First-principles data

[r²SCAN] TiNbCo4 in Pmma, 2 + 2 superlattice (remark: doubtful): avg. distance from Nb to its 16 NNs = 2.826 Å
[GGA-PBEsol] NbAlCo4 in Pmma, No. 51, (2+2) SL: avg. distance from Nb to its 16 NNs = 2.767 Å